compound; space group; case; method; mean outward shift of the defect site's first shell of neighbours [Å]; largest shift of a host atom [Å]
LaY2Fe9; R-3m; neutral Y vacancy, 36-atom cell; DFT-PBEsol; -0.024; 0.359